Calculated properties

[PBEsol] LiNa₃I₄ (I4̄2m): hole mass (harmonic mean over directions) = 1.192 m_e, shear modulus (Hill average) = 1.89 GPa, Young's modulus (Hill average) = 5.40 GPa, elastic constant C11 = 14.04 GPa, elastic constant C12 = 11.72 GPa, elastic constant C13 = 11.68 GPa
[r2SCAN] Au₃PSe₄ (Pmn2₁) (remark: doubtful): hole mass (harmonic mean over directions) = 0.638 m_e
[r2SCAN+rVV10] HgTa₂O₆ (Imm2): hole mass (harmonic mean over directions) = 2.364 m_e
[r2SCAN-L] NbPtIn (F4̄3m): hole mass (harmonic mean over directions) = 0.190 m_e